Within PBEsol ΔSCF on r2SCAN+rVV10 geometries, a surface Hf atom (bonded to 6 O, and to N of the adsorbate; 0.6 Å below the adsorbate-free surface's top heavy atom) beside intact adsorbed HfCp(NMe2)3 on HfO$_{2}$(001) (monoclinic, clean surface) (at a coverage of 0.95/nm²) (remark: its lab check passed, but had no case like this; the surface is metastable, as it has a lower form; partly dissociated, with a bond stretched by over 18%; its calibration, in a metal, may not carry over; a bond of the surface opens; less sure for a transition metal in a compound) is found to have a binding energy E$_{b}$ of the hafnium 4f7/2 level with respect to the vacuum level of the surface without adsorbates (calibrated to one measured line) of 21.57 eV.